Calculated properties

In₅GaAs₆ (#6) by PET-OMAD-S (machine-learned potential) → wavenumber of the lowest-lying optical phonon at the Brillouin zone centre (negative if imaginary) 38.02 cm⁻¹
Na2TaNbP4 (C2/m) by PET-OMat-S (machine-learned potential) → wavenumber of the lowest-lying optical phonon at the Brillouin zone centre (negative if imaginary) 56.68 cm⁻¹
ordered InSe₀.₇₅S₀.₂₅ (#160) by PET-OMat-S+D3(BJ) (machine-learned potential) → wavenumber of the lowest-lying optical phonon at the Brillouin zone centre (negative if imaginary) 14.74 cm⁻¹
antifluorite Rb₂S, at a pressure of 1 GPa by PBE+D3(BJ) → wavenumber of the lowest-lying optical phonon at the Brillouin zone centre (negative if imaginary) 90.29 cm⁻¹, mean high-frequency relative permittivity 3.234, direction-averaged n(0) 1.798, double refraction (ne − no) 0.000
Hf₃V₂N₅ (#71) by MACE-MPA-0 (machine-learned potential) → wavenumber of the lowest-lying optical phonon at the Brillouin zone centre (negative if imaginary) 83.79 cm⁻¹
ScMnC₂ (#166) by SevenNet-0 (machine-learned potential) (remark: doubtful: it relaxed to a cell whose proportions differ from the given one's by over 8%) → wavenumber of the lowest-lying optical phonon at the Brillouin zone centre (negative if imaginary) 155.6 cm⁻¹
ordered Sc₂OsIn₀.₅Al₀.₅ (#47) by PET-OMat-S (machine-learned potential) → wavenumber of the lowest-lying optical phonon at the Brillouin zone centre (negative if imaginary) 61.66 cm⁻¹
Ta₂NbC₃ (#174) by PET-OMat-S (machine-learned potential) → wavenumber of the lowest-lying optical phonon at the Brillouin zone centre (negative if imaginary) 111.0 cm⁻¹
MgGeZn2O4 (Cm) by MACE-MPA-0 (machine-learned potential) → wavenumber of the lowest-lying optical phonon at the Brillouin zone centre (negative if imaginary) 71.93 cm⁻¹
Ba₃TaHf₂O₉ (#123) by MACE-MPA-0 (machine-learned potential) → wavenumber of the lowest-lying optical phonon at the Brillouin zone centre (negative if imaginary) 64.60 cm⁻¹
Hf2TiCN2 (Imm2) by PET-OMAD-S (machine-learned potential) → wavenumber of the lowest-lying optical phonon at the Brillouin zone centre (negative if imaginary) 143.3 cm⁻¹
TaSi₄C₅ (#156) by PET-OMat-S (machine-learned potential) → wavenumber of the lowest-lying optical phonon at the Brillouin zone centre (negative if imaginary) 78.63 cm⁻¹
BiSbS3, sheet, +1.6% biaxial strain in its plane by PBEsol → wavenumber of the lowest-lying optical phonon at the Brillouin zone centre (negative if imaginary) 46.80 cm⁻¹
CuPt-ordered In2PAs (R3m), -0.5% uniaxial strain along [0001] by GFN1-xTB (tight binding) → wavenumber of the lowest-lying optical phonon at the Brillouin zone centre (negative if imaginary) 27.96 cm⁻¹
TaW₂ (#69), -2.4% (001) biaxial strain by MACE-MPA-0 (machine-learned potential) → wavenumber of the lowest-lying optical phonon at the Brillouin zone centre (negative if imaginary) 115.3 cm⁻¹
TiTa2Al9 (Fmmm), +1.5% biaxial strain in the (001) plane by PET-OMat-S (machine-learned potential) → wavenumber of the lowest-lying optical phonon at the Brillouin zone centre (negative if imaginary) 79.25 cm⁻¹
vacancy-ordered double perovskite Cs₂TeCl₆ (#225), at a pressure of 3 GPa by r²SCAN → wavenumber of the lowest-lying optical phonon at the Brillouin zone centre (negative if imaginary) 60.23 cm⁻¹, mean high-frequency relative permittivity 3.619
Al₃PAs₂ (#44) by SevenNet-l3i5 (machine-learned potential) → wavenumber of the lowest-lying optical phonon at the Brillouin zone centre (negative if imaginary) 95.73 cm⁻¹
ordered LaAl₁.₅In₀.₅ (#25) by PET-OMat-S (machine-learned potential) → wavenumber of the lowest-lying optical phonon at the Brillouin zone centre (negative if imaginary) 69.30 cm⁻¹
Co4GeSi3 (R3), +1% uniaxial strain along [0001] by MACE-MPA-0 (machine-learned potential) → wavenumber of the lowest-lying optical phonon at the Brillouin zone centre (negative if imaginary) 160.7 cm⁻¹
Al₄C₂Sn (#160) by PET-MAD-S 1.6 (machine-learned potential) → wavenumber of the lowest-lying optical phonon at the Brillouin zone centre (negative if imaginary) 17.09 cm⁻¹
Pb₃MgO₄ (#123) by SevenNet-0 (machine-learned potential) → wavenumber of the lowest-lying optical phonon at the Brillouin zone centre (negative if imaginary) -178.2 cm⁻¹
AgCuAl2 (P2/m), -1.2% biaxial strain in the (001) plane by PET-OMAD-S (machine-learned potential) → wavenumber of the lowest-lying optical phonon at the Brillouin zone centre (negative if imaginary) 93.54 cm⁻¹
ordered ZnIn₀.₅Al₁.₅O₄ (#8) by SevenNet-0 (machine-learned potential) → wavenumber of the lowest-lying optical phonon at the Brillouin zone centre (negative if imaginary) 94.21 cm⁻¹